{"formula": "Hf2TiPd4Sb4", "sg": "Pm", "xc": "r2SCAN", "Hf 5d PDOS at EF (states/eV/Hf atom)": 0.23, "Ti 3d PDOS at EF (states/eV/Ti atom)": 0.59, "Pd 4d PDOS at EF (states/eV/Pd atom)": 0.077, "Sb 5s PDOS at EF (states/eV/Sb atom)": 0.008, "Sb 5p PDOS at EF (states/eV/Sb atom)": 0.093}
{"formula": "PdCuAuIn", "sg": "F-43m", "xc": "r2SCAN", "Pd 4d PDOS at EF (states/eV/Pd atom)": 0.23, "Cu 3d PDOS at EF (states/eV/Cu atom)": 0.090, "Au 5d PDOS at EF (states/eV/Au atom)": 0.096, "In 5s PDOS at EF (states/eV/In atom)": 0.092, "In 5p PDOS at EF (states/eV/In atom)": 0.44}
{"formula": "SnBi2Se", "sg": "P21/m", "xc": "r²SCAN+rVV10", "Sn 5s PDOS at EF (states/eV/Sn atom)": 0.012, "Sn 5p PDOS at EF (states/eV/Sn atom)": 0.066, "Bi 6s PDOS at EF (states/eV/Bi atom)": 0.020, "Bi 6p PDOS at EF (states/eV/Bi atom)": 0.31, "Se 4p PDOS at EF (states/eV/Se atom)": 0.024}
{"formula": "ScCr2Pd9", "sg": "P4/mmm", "xc": "r2SCAN", "Sc 3d PDOS at EF (states/eV/Sc atom)": 0.19, "Cr 3d PDOS at EF (states/eV/Cr atom)": 1.27, "Pd 4d PDOS at EF (states/eV/Pd atom)": 0.84}